Simulation summary

* Mg4IrCu (space group I422), under 7.5 GPa pressure: HSE06 lowest Γ-point phonon frequency excluding acoustic modes (imaginary reported as negative) 123.5 cm^-1